CaO2 (space group Immm), at 5 GPa by HSE -> computed smallest valence-to-conduction band gap at the same k-point 4.659 eV
weberite-type La3TaO7 (space group Cmcm), +1% uniaxial strain along [100], other dimensions held by GW (G₀W₀@r2SCAN) -> computed smallest valence-to-conduction band gap at the same k-point 5.425 eV; vs measured: unstrained La3TaO7 (orthorhombic weberite, Cmcm): band gap = 4.6 eV
ferroelectric LiTaO3 (space group R3c), -1.5% uniaxial strain along [0001] by HSE -> computed smallest valence-to-conduction band gap at the same k-point 4.954 eV; vs measured: unstrained LiTaO3 (R3c): smallest direct gap = 4.9 eV (298 K)
CuKNa$_{4}$O$_{2}$Se (space group P4/mmm, no. 123) by HSEsol -> computed smallest valence-to-conduction band gap at the same k-point 2.838 eV
Br$_{4}$I$_{2}$K$_{2}$Te (space group I4/m, no. 87), -1.5% biaxial strain in the (001) plane by TPSSh -> computed smallest valence-to-conduction band gap at the same k-point 2.720 eV
YAlO3 (space group Imma) by SCAN+rVV10 -> computed smallest valence-to-conduction band gap at the same k-point 4.926 eV
MgCdZn3S5 (space group R3m), +2% uniaxial strain along [1-100], other dimensions held by HSE -> computed smallest valence-to-conduction band gap at the same k-point 2.811 eV
orthorhombic CsPbBr3 (space group Pnma), +1.6% uniaxial strain along [010], other dimensions held by GGA-PBEsol -> computed smallest valence-to-conduction band gap at the same k-point 2.836 eV